CoNi3Si4 (Pm), +1.5% (010) biaxial strain by DFT-PBE => mean atomic volume 12.1 Å³/atom
Al2Co (I4/mmm) by DFT-PBE => wavenumber of the lowest-lying optical phonon at the Brillouin zone centre (negative if imaginary) 225.3 cm^-1